low-density amorphous structure of InGaZnO4 at 4.75 grams per cubic centimetre, O atom (neighbours Ga at 1.84 Å (which has 4 O), Zn at 1.98 Å (4 O), In at 2.11 Å (5 O); 3.14 Å from the defect) at an O vacancy (charge +2; the missing O was bonded to 2 In and 1 Ga; nearest metals In at 2.2 Å, Ga at 2.3 Å, Zn at 2.8 Å and In at 3.3 Å) by r2SCAN (remark: such values missed their lab check; a learned potential made the glass; includes a lasting rearrangement of the glass) => ¹⁷O QCC (C_Q) 4.63 MHz, ηQ 0.07